[r²SCAN] F_O in amorphous In-Ga-Zn-O (In:Ga:Zn = 1:3:6), charge state +1, F⁻ ion bound to Ga (1.96 Å), Zn (2.21 Å) and Zn (2.30 Å) (remark: a learned potential made the glass): highest harmonic frequency from a partial Hessian of the defect atoms only = 358 cm⁻¹, Bader charge q_Bader of that F = -0.80 e
[r²SCAN] F_O in amorphous In-Ga-Zn-O (In:Ga:Zn = 4:2:3), charge -1, as a fluoride ion, with two electrons trapped near it, with F bonded to Zn at 2.10 Å, In at 2.14 Å, In at 2.27 Å (remark: a learned potential made the glass; the ion has left its site, so it's more like an interstitial near a neutral vacancy): highest harmonic frequency from a partial Hessian of the defect atoms only = 406 cm⁻¹, Bader charge q_Bader of that F = -0.80 e
[r²SCAN] F on O's site in amorphous In-Ga-Zn oxide (In:Ga:Zn = 4:1:1), charge -1, as a fluoride ion, with two electrons trapped near it, with F bonded to Ga at 2.01 Å, In at 2.15 Å, Ga at 2.25 Å (remark: a learned potential made the glass; in a larger cell the conduction band may take its electrons): highest harmonic frequency from a partial Hessian of the defect atoms only = 404 cm⁻¹, Bader charge q_Bader of that F = -0.80 e
[r²SCAN] Cl_O in amorphous In-Ga-Zn-O (In:Ga:Zn = 1:3:2), charge -1, as a chloride ion, with two electrons trapped near it, with Cl bonded to Ga at 2.27 Å, Zn at 2.62 Å, Zn at 2.65 Å (remark: a learned potential made the glass): highest harmonic frequency from a partial Hessian of the defect atoms only = 279 cm⁻¹, Bader charge q_Bader of that Cl = -0.66 e
[r²SCAN] N on O's site in amorphous In-Ga oxide (In:Ga = 3:1), charge -1, as a nitride ion, with N bonded to Ga at 1.85 Å, Ga at 1.91 Å, In at 2.16 Å, In at 2.25 Å (remark: a learned potential made the glass): highest harmonic frequency from a partial Hessian of the defect atoms only = 727 cm⁻¹, Bader charge q_Bader of that N = -1.56 e
[r²SCAN] single water molecule introduced into a-In₂O₃ (remaining whole or reacting to form two -OH groups), charge 0, as two hydroxyls, with O bonded to In at 2.14 Å, In at 2.21 Å, In at 2.64 Å, and O bonded to In at 2.25 Å, In at 2.29 Å, In at 2.30 Å (remark: a learned potential made the glass): highest harmonic frequency from a partial Hessian of the defect atoms only = 3706 cm⁻¹, average Bader charge of those O atoms = -1.27 e
[r²SCAN] F_i in a-In-Ga-Zn-O (In:Ga:Zn = 10:1:1), charge state -1, F⁻ ion bound to In (2.14 Å) and In (2.17 Å) (remark: a learned potential made the glass): highest harmonic frequency from a partial Hessian of the defect atoms only = 367 cm⁻¹, Bader charge q_Bader of that F = -0.79 e
[r²SCAN] F on O's site in amorphous Ga-Zn oxide (Ga:Zn = 2:1), charge +1, as a fluoride ion, with F bonded to Ga at 1.86 Å, Zn at 2.16 Å (remark: a learned potential made the glass): highest harmonic frequency from a partial Hessian of the defect atoms only = 452 cm⁻¹, Bader charge q_Bader of that F = -0.79 e
[r²SCAN] Cl_O in amorphous In-Ga-Zn-O (In:Ga:Zn = 3:1:1), charge -1, as a chloride ion, with two electrons trapped near it, with Cl bonded to Zn at 2.33 Å, In at 2.58 Å, Ga at 2.68 Å (remark: a learned potential made the glass; in a larger cell the conduction band may take its electrons): highest harmonic frequency from a partial Hessian of the defect atoms only = 251 cm⁻¹, Bader charge q_Bader of that Cl = -0.65 e
[r²SCAN] interstitial F in amorphous In-Ga-Zn oxide (In:Ga:Zn = 1:4:1), charge -1, as a fluoride ion, with F bonded to Ga at 2.07 Å, Ga at 2.24 Å, In at 2.35 Å (remark: a learned potential made the glass): highest harmonic frequency from a partial Hessian of the defect atoms only = 301 cm⁻¹, Bader charge q_Bader of that F = -0.81 e
[r²SCAN] N on O's site in amorphous In-Ga oxide (In:Ga = 2:1), charge -1, as a nitride ion, with N bonded to Ga at 1.95 Å, In at 2.05 Å, In at 2.19 Å (remark: a learned potential made the glass): highest harmonic frequency from a partial Hessian of the defect atoms only = 640 cm⁻¹, Bader charge q_Bader of that N = -1.50 e
[r²SCAN] F on O's site in amorphous In-Ga-Zn oxide (In:Ga:Zn = 2:1:1), charge -1, as a fluoride ion, with two electrons trapped near it, with F bonded to Zn at 2.09 Å, In at 2.23 Å, Zn at 2.25 Å, In at 2.58 Å (remark: a learned potential made the glass; in a larger cell the conduction band may take its electrons): highest harmonic frequency from a partial Hessian of the defect atoms only = 313 cm⁻¹, Bader charge q_Bader of that F = -0.82 e